DFT results

| formula | symmetry | functional | result |
|---|---|---|---|
| RbCuF3 | I4/mcm | r²SCAN | transport spin polarization for the optimal current direction 0.0 %; maximal altermagnetic spin-splitting energy 0.00 eV; average altermagnetic spin splitting 0.000 eV; E(lowest non-altermagnetic order) − E(lowest altermagnetic order) -19.0 meV per magnetic atom |
| CsCoCl3 | P63/mmc | r²SCAN | transport spin polarization for the optimal current direction 0.0 %; maximal altermagnetic spin-splitting energy 0.00 eV; average altermagnetic spin splitting 0.000 eV |
| o-YMnO3 | - | r²SCAN+U | transport spin polarization for the optimal current direction 0.0 %; maximal altermagnetic spin-splitting energy 0.00 eV; average altermagnetic spin splitting 0.000 eV; E(lowest non-altermagnetic order) − E(lowest altermagnetic order) -4.8 meV per magnetic atom |
| CeMnC | P42/mmc | r²SCAN | transport spin polarization for the optimal current direction 0.0 %; maximal altermagnetic spin-splitting energy 0.00 eV; average altermagnetic spin splitting 0.000 eV; E(lowest non-altermagnetic order) − E(lowest altermagnetic order) -114.9 meV per magnetic atom |
| Na2TcF6 | P42/mnm | r²SCAN | transport spin polarization for the optimal current direction 0.0 %; maximal altermagnetic spin-splitting energy 0.00 eV; average altermagnetic spin splitting 0.000 eV; E(lowest non-altermagnetic order) − E(lowest altermagnetic order) 0.0 meV per magnetic atom |
| VF3 | Pnma | r²SCAN+U+rVV10 | transport spin polarization for the optimal current direction 0.0 %; maximal altermagnetic spin-splitting energy 0.00 eV; average altermagnetic spin splitting 0.000 eV; E(lowest non-altermagnetic order) − E(lowest altermagnetic order) -12.4 meV per magnetic atom |
| CoMn2O5(OH) | Pmn21 | r²SCAN+U | transport spin polarization for the optimal current direction 0.0 %; maximal altermagnetic spin-splitting energy 0.00 eV; average altermagnetic spin splitting 0.000 eV; E(lowest non-altermagnetic order) − E(lowest altermagnetic order) -15.3 meV per magnetic atom |
| Ni2O3 | R-3c | r²SCAN+U | transport spin polarization for the optimal current direction 0.0 %; maximal altermagnetic spin-splitting energy 0.00 eV; average altermagnetic spin splitting 0.000 eV |